Q: What does GGA-PBEsol give for V_Ta⁰ (site 4 of 5) in Hf2Ta5MoC6 (P1) (28-atom host supercell)?
A: The density of states N(E) averaged over approximately E_F ± 0.4 eV is 0.345 states/eV per atom.

Q: What does HSE06 give for a (110)-oriented surface of Fe4Al3Si (P4/mmm) (film thickness 4.0 Å) (remark: doubtful)?
A: The work function is 4.5 eV.